Calculated properties

crystal; symmetry; experimental value; method; formation energy [eV atom⁻¹]
PdTe2 (palladium ditelluride); P-3m1, trigonal; formation enthalpy = -75.75 kJ/mol, or -0.2617 eV/atom (298.15 K, solution calorimetry); OFR2; -0.4